{"formula": "Cs2SrCl4", "sg": "I4/mmm, no. 139", "xc": "DFT (r2SCAN)", "B0 [GPa]": 18}
{"formula": "Gd2Al3Si4 (101)", "sg": "Cmce, no. 64", "xc": "DFT (r2SCAN)", "molecular H2 adsorption energy (DFT, r2SCAN) [eV]": -0.18}
{"formula": "Rb2TiO3", "sg": "Cmce, no. 64", "xc": "hybrid DFT (HSE06)", "calculated bandgap [eV]": 5.67}
{"formula": "RbBa2Ta3O10", "sg": "P4/mmm", "xc": "hybrid DFT (HSE06)", "calculated bandgap [eV]": 3.39}
{"formula": "Sr5SnNb36O96", "sg": "C2, no. 5", "xc": "DFT (r2SCAN)", "V/N [Å3/atom]": 13.0}
{"formula": "In3SbTe2 (010)", "sg": "Immm, no. 71", "xc": "RPBE", "work function Φ [eV]": 4.26}
{"formula": "AgCd2AlSe4", "sg": "I-42m, no. 121", "xc": "r²SCAN+rVV10", "E_form [eV atom⁻¹]": -0.72}
{"formula": "BeCAs2", "sg": "I-42d, no. 122", "xc": "r²SCANh", "E_form [eV atom⁻¹]": 0.30}